First-principles data

At the r2SCAN with HSE06 band edges level, PtSn/diamond (111) (remark: this method failed its lab check) shows an Ec − EF at the interface of 3.96 eV and an EF − Ev at the interface of 1.33 eV.
According to r2SCAN+rVV10 with HSE06 band edges, Pnnm CuSe2(001) on Cmcm InVO4(011) (remark: this method failed a lab check: a barrier's change between two metals on one substrate) has an Ec − EF at the interface of 1.44 eV and an EF − Ev at the interface of 3.21 eV.
According to r2SCAN+rVV10 with HSE06 band edges, zinc metatitanate (0001) (ilmenite type) covered by tin (100) has an Ec − EF at the interface of 1.70 eV.
According to r2SCAN with HSE06 band edges, V3Pt on Si(110) (remark: this method failed its lab check) has an Ec − EF at the interface of 0.67 eV and an EF − Ev at the interface of 0.45 eV.